PBEsol predicts that LaSc$_2$LuO$_6$ (R3, no. 146) (remark: doubtful) has a mean distance from the Lu site to its 6 nearest neighbours of 2.246 Å.
PBE predicts that Lu$_2$Si$_2$O$_7$ (C2/m, no. 12) has a mean distance from the Lu site to its 6 nearest neighbours of 2.224 Å.
PBEsol gives Ga$_3$LuO$_6$ (Cm, no. 8) a mean distance from the Lu site to its 6 nearest neighbours of 2.167 Å.
r2SCAN gives YLuSi$_2$O$_7$ (C2, no. 5) a mean distance from the Lu site to its 6 nearest neighbours of 2.229 Å.